Within PBEsol against the same mixture relaxed again, hexagonal tantalum digermanide in P6<sub>2</sub>22, No. 180 (compare: mixture) is found to have a PBEsol decomposition energy ΔE<sub>decomp</sub> (compound minus competing-phase mixture) of -91 meV/atom.
orthorhombic Co<sub>2</sub>Hf<sub>3</sub>Si<sub>3</sub> in Cmcm, No. 63 (compare: mixture) was studied in PBEsol against the same mixture relaxed again, where its PBEsol decomposition energy ΔE<sub>decomp</sub> (compound minus competing-phase mixture) equals 8 meV/atom.
Within PBEsol against the same mixture relaxed again, Ti6NbRh5 in Immm (compare: mixture) is found to have a PBEsol decomposition energy ΔE<sub>decomp</sub> (compound minus competing-phase mixture) of -32 meV/atom.
Within PBEsol against the same mixture relaxed again, monoclinic Ag<sub>17</sub>In<sub>9</sub> in Cm, No. 8 (compare: mixture) is found to have a PBEsol decomposition energy ΔE<sub>decomp</sub> (compound minus competing-phase mixture) of -2 meV/atom.
Within PBEsol against the same mixture relaxed again, cubic Ca<sub>6</sub>S<sub>8</sub>Zr in Fm-3m, No. 225 (compare: mixture) is found to have a PBEsol decomposition energy ΔE<sub>decomp</sub> (compound minus competing-phase mixture) of -5 meV/atom.
Within PBEsol against the same mixture relaxed again, Y3Fe2Si3 in Cmcm (compare: mixture) is found to have a PBEsol decomposition energy ΔE<sub>decomp</sub> (compound minus competing-phase mixture) of -36 meV/atom.
Within PBEsol against the same mixture relaxed again, Ta5Al3C in P63/mcm (compare: mixture) is found to have a PBEsol decomposition energy ΔE<sub>decomp</sub> (compound minus competing-phase mixture) of 41 meV/atom.
Within PBEsol against the same mixture relaxed again, orthorhombic B<sub>6</sub>V<sub>5</sub> in Cmmm, No. 65 (compare: mixture) is found to have a PBEsol decomposition energy ΔE<sub>decomp</sub> (compound minus competing-phase mixture) of 5 meV/atom.
tetragonal HfIr<sub>4</sub>Y<sub>3</sub> in P4/mmm, No. 123 (compare: mixture) was studied in PBEsol against the same mixture relaxed again, where its PBEsol decomposition energy ΔE<sub>decomp</sub> (compound minus competing-phase mixture) equals 5 meV/atom.
monoclinic Sc<sub>5</sub>Se<sub>6</sub> in C2/m, No. 12 (compare: mixture) was studied in PBEsol against the same mixture relaxed again, where its PBEsol decomposition energy ΔE<sub>decomp</sub> (compound minus competing-phase mixture) equals -23 meV/atom.
tetragonal AgAl<sub>24</sub>Ti<sub>7</sub> in P4/mmm, No. 123 (compare: mixture) was studied in PBEsol against the same mixture relaxed again, where its PBEsol decomposition energy ΔE<sub>decomp</sub> (compound minus competing-phase mixture) equals 21 meV/atom.
tetragonal Cu<sub>2</sub>InO<sub>4</sub> in I4<sub>1</sub>/a, No. 88 (compare: mixture) was studied in PBEsol against the same mixture relaxed again, where its PBEsol decomposition energy ΔE<sub>decomp</sub> (compound minus competing-phase mixture) equals 5 meV/atom.